Formula; Theory; Remark; Solute segregation energy from the preferred site in bulk copper (negative for binding) [eV]
Cl diffusion along the Σ17 (410)[001] symmetric tilt grain boundary in fcc Cu; GGA-PBEsol; the same calculation in r2SCAN missed its lab check; -1.35